Computed values

CsKNaSb (P-3m1, #164) / optB88-vdW / theoretical minimum direct band gap: 0.518 eV
GaGdRh (Cmcm, #63) / DFT-PBEsol / net magnetization: 2.40 μB/atom
MnRhNiZn (Pmmm) / PBEsol+DMFT / largest paramagnetic-state d-shell local moment at long times: 3.664 Bohr magnetons / largest unscreened (instantaneous) d-shell local moment: 3.799 Bohr magnetons
AcFeIO<sub>6</sub> (P312, #149) / DFT-r2SCAN / net magnetization: 0.45 μB/atom